formula; system; functional; remark; inter-sample standard deviation of the defect formation energy at its most stable site, charge +2 [eV]
V_O in amorphous In-Zn-O (In:Zn = 1:2 at. ratio); Fermi level at the conduction band minimum, against ½O2; r2SCAN meta-GGA; "a learned potential made the glass; not checked against measurements"; 0.21